* BaRh [Pnma]: DFT-r2SCAN maximum ρλ over the transport axes 295 ×10⁻¹⁶ Ω m²
* CaY2Al [Immm, #71]: DFT-r2SCAN maximum ρλ over the transport axes 58.2 ×10⁻¹⁶ Ω m²
* Ba4IrGa3 [Pmm2, #25]: DFT-r2SCAN maximum ρλ over the transport axes 61.5 ×10⁻¹⁶ Ω m²
* Sr2ScRh4Sb3 [P-4m2]: DFT-r2SCAN maximum ρλ over the transport axes 30.2 ×10⁻¹⁶ Ω m²
* KFeTiSe3 [P21/m]: DFT-r2SCAN maximum ρλ over the transport axes 931 ×10⁻¹⁶ Ω m², degree of spin polarization of the current -100 %
* Pd2AgZn5 [I4/mmm, #139]: DFT-r2SCAN maximum ρλ over the transport axes 9.23 ×10⁻¹⁶ Ω m²
* BaPdPtGa3 [Cmcm, #63]: DFT-r2SCAN maximum ρλ over the transport axes 36.9 ×10⁻¹⁶ Ω m²
* 12L-perovskite Ba4CeIr3O12: DFT-r2SCAN maximum ρλ over the transport axes 79.2 ×10⁻¹⁶ Ω m², degree of spin polarization of the current -57 %
* CaMnCuAs2 [I-4m2, #119]: DFT-r2SCAN maximum ρλ over the transport axes 27.4 ×10⁻¹⁶ Ω m², degree of spin polarization of the current 100 %
* Rh3ZnIn3 [R-3m, #166]: DFT-r2SCAN maximum ρλ over the transport axes 18.6 ×10⁻¹⁶ Ω m², degree of spin polarization of the current 13 %
* Sc6As3TeS2 [C2/m]: DFT-r2SCAN maximum ρλ over the transport axes 25.5 ×10⁻¹⁶ Ω m²
* Sc4CN [P2/m, #10]: DFT-r2SCAN maximum ρλ over the transport axes 21.3 ×10⁻¹⁶ Ω m²